Task: estimate the rev-vdW-DF2 result for Cu(hfac)2 adsorbed on Al-terminated θ-CuAl2(001) (hfac: hexafluoroacetylacetonate).
Answer: d_max(O-C) within the adsorbate 1.49 Å, maximum C-C bond length within the adsorbate 1.53 Å and d_max(C-F) within the adsorbate 1.41 Å

Task: estimate the rev-vdW-DF2 result for BH2OC(CH3)(CHC(CH3)(O)) adsorbed on Mo(321).
Answer: d_max(O-C) within the adsorbate 1.45 Å and maximum C-C bond length within the adsorbate 1.52 Å

Q: What does rev-vdW-DF2 give for BH2OC(CH3)(CHC(CH3)(O)) adsorbed on the Ru(0001) surface?
A: The d_max(O-C) within the adsorbate is 1.51 Å and the maximum C-C bond length within the adsorbate is 1.51 Å.

Task: estimate the rev-vdW-DF2 result for BH2OC(CH3)(CHC(CH3)(O)) adsorbed on Ir(111) (remark: some starts fell apart, so it may be short-lived).
Answer: d_max(O-C) within the adsorbate 1.50 Å and maximum C-C bond length within the adsorbate 1.53 Å

Task: estimate the rev-vdW-DF2 result for Zn(C2H5)(hfac) adsorbed on Rh(111) (hfac: hexafluoroacetylacetonate).
Answer: d_max(O-C) within the adsorbate 1.38 Å and d_max(C-F) within the adsorbate 1.36 Å